Computed values

a regular O atom near the interface of SiO2 on 4H-SiC(1-100) (2.0 Å into the amorphous SiO2 from interface 1, total charge +1, reaction: among the atoms of H in a bond of the channel, a step that breaks C-H and forms O-H) was studied in HISS (remark: one path at one site in one model; a more direct path may be much lower; not checked against measurements), where its forward barrier height equals 1.84 eV.
a near-interface Ga-O bond (regular, non-defective) in the Al2O3/In0.5Ga0.5As(110) stack (0.0 Å into the amorphous Al2O3 from interface 1, the upper (110) face of In0.5Ga0.5As against Al2O3, total charge 0, reaction: Ga-O + H2 → Ga-H + H-O) was studied in hybrid DFT (HSE06) (remark: one path at one site in one model; not checked against measurements), where its forward barrier height equals 0.60 eV, its barrier height for the reverse reaction equals 0.36 eV and its reaction energy ΔE_r (E_FS − E_IS) equals 0.24 eV.
near-interface V_O, SiO2 on the polar faces of Al0.25Ga0.75N (5.9 Å into the amorphous SiO2 from interface 1, the metal face, (0001), of Al0.25Ga0.75N against SiO2, total charge 0, reaction: among the atoms of Si-Si + a free H atom, a step that forms Si-H) was studied in HISS (remark: one path at one site in one model; a more direct path may be much lower; the start was held apart, and is no minimum; a doubtful saddle; no saddle lies above both ends; not checked against measurements), where its forward barrier height equals 0.00 eV.
Within LC-ωPBE, an undercoordinated Si atom with three O neighbours near the interface in model 4 of SiO2 on Si(001) (3.3 Å into the amorphous SiO2 from interface 1, total charge 0, reaction: Si• + HF → Si-F + H) (remark: one path at one site in one model; the released atom ends up bonded, not free; the reactants have a lower arrangement; not checked against measurements) is found to have a forward barrier height of 1.12 eV.